Computed values

Compound & Symmetry & Functional & Result \\
\hline
NaTlSrI4 & Imma & r2SCAN+rVV10 & mean Bader basin volume (Na) 11.0 Å³; mean Bader basin volume (Tl) 32.6 Å³; mean Bader basin volume (Sr) 21.0 Å³; mean Bader basin volume (I) 56.0 Å³ \\
La4Ni2In5 & P2/m & r2SCAN & interband ε2 (0.5 eV) 78; interband ε2 (0.75 eV) 53; interband ε2 (1 eV) 36; interband ε2 (1.25 eV) 28; interband ε2 (1.5 eV) 24; interband ε2 (2 eV) 17 \\
Li3Tl2RhO6 & C2/m & HSE06 & theoretical band gap 1.73 eV \\
MnGaBrCl4 & C2/m & HSE06 & theoretical least direct gap 4.40 eV \\